Calculated properties

At the RPBE level, the Cu-decorated Σ3(110) twist GB in bcc-Mo (GB solute coverage = 1.19 atoms nm⁻²) (remark: the same calculation in r2SCAN missed its lab check) shows a minimum segregation energy over all sites, relative to the most stable bulk Mo site (negative if bound) of -0.25 eV.